Ca2Sc8Pt9 in I4/mmm, tetragonal was studied in r2SCAN, where its bulk modulus K equals 103 GPa.
Y2OsIr3 in R-3m, rhombohedral was studied in r2SCAN, where its bulk modulus K equals 215 GPa.